Calculated properties

NaAlO2 (space group I-42d); HSE06 hybrid DFT; calculated smallest direct band-gap energy E_g,dir: 6.16 eV